First-principles data

AlTiN2 (#141) was studied in r²SCAN, where its volume per atom equals 9.0 Å³ per atom.

Within BLYP, PbSnHfBa3O9 (#156) is found to have a volume per atom of 16.1 Å³ per atom.

Within HSE06, InCu2Sb2 (#164) is found to have a volume per atom of 22.3 Å³ per atom.

Within HSE06, Mo2TiN (#129) is found to have a volume per atom of 12.6 Å³ per atom.

Within HSE06, CdPdAu6 (I4/mmm) (at 2 GPa) is found to have a volume per atom of 17.2 Å³ per atom.

ordered Cd0.25Hg0.25Zn0.5S (#160) was studied in HSE06, where its volume per atom equals 22.7 Å³ per atom.

Si6CSn2Ge3 (#5) (+1.6% isotropic strain within the (001) plane) was studied in r²SCAN, where its volume per atom equals 21.1 Å³ per atom.

Within r²SCAN, NaRb2P (#194) (+1.5% isotropic strain within the (0001) plane) is found to have a volume per atom of 34.5 Å³ per atom.